Calculated properties

crystal & case & functional & remark & result \\
\hline
sandwich of non-crystalline HfO2 between TaN(001) slabs (oxygen content raised by 4.8 atoms per nm²) & Ta atom (bonded to 5 N at 1.90 to 2.42 Å; 1.9 Å from the defect's centre; in the electrode's outer plane) at an O vacancy (2.0 Å into the amorphous HfO2 from the electrode's outer plane) in a stack & LAK ΔSCF on r²SCAN geometries & atoms' shifts narrowly missed their lab check; one small model of the interface; the stack has a lower, rebuilt form; includes a wider rearrangement of the stack; atoms move off their sites & offset of the solid's Fermi-referenced Ta 4f binding energy from the vacuum-referenced Ta 4f ionization energy of gaseous TaF5 -11.57 eV; Ta 4f XPS peak shift on the binding-energy scale, measured from the mean position inside the defect-free electrode 0.21 eV \\
TaN(001)/a-Al2O3/TaN(001) stack & Ta atom (bonded to 5 N at 2.18 to 2.72 Å and 1 Ta at 2.98 Å; 2.4 Å into the electrode from the electrode's outer plane) in a stack & PBEsol ΔSCF on r²SCAN geometries & atoms' shifts narrowly missed their lab check; one small model of the interface; the stack has a lower, rebuilt form & offset of the solid's Fermi-referenced Ta 4f binding energy from the vacuum-referenced Ta 4f ionization energy of gaseous TaF5 -12.01 eV; Ta 4f CLS vs. mean BE inside the electrode -0.67 eV; initial-state contribution to the Ta 4f core-level shift relative to the mean line inside the electrode -0.79 eV; final-state (screening) contribution to the Ta 4f binding-energy shift, referenced to the electrode-interior average 0.12 eV \\